Q: What does r²SCAN+rVV10 give for CuIn3Se5 (P1)?
A: The density is 5.55 g/cm³, the energy above competing phases is 4 meV/atom and the cohesive energy is 3.45 eV/atom.

Q: What does r²SCAN give for the (10-12) surface of Ni2Ga2Ge (P63/mmc) (no spin)?
A: The surface energy is 1.04 J/m2.

Q: What does r²SCAN give for the (110) surface of orthorhombic Li8P2Se (Immm)?
A: The surface energy is 0.38 J/m2.

Q: What does r²SCANh give for tetragonal LiCuAl2S4 (I-4)?
A: The computed least direct gap is 3.46 eV, the density is 2.77 g/cm³ and the energy above competing phases is 6 meV/atom.

Task: estimate the r²SCAN+rVV10 result for orthorhombic CsMgSiTe3 (Pbcn).
Answer: bulk modulus 16 GPa

Task: estimate the HSE06 result for orthorhombic Ba3Al2P4 (Pnma).
Answer: computed band gap 2.01 eV

Q: What does PBEsol give for monoclinic Y3GaTe2 (C2/m)?
A: The bulk modulus is 63 GPa.

Q: What does r²SCAN give for tetragonal HfW8 (I4/mmm)?
A: The density is 18.63 g/cm³, the energy above competing phases is 48 meV/atom, the cohesive energy is 7.80 eV/atom and the states at Fermi level is 0.33 per eV per atom.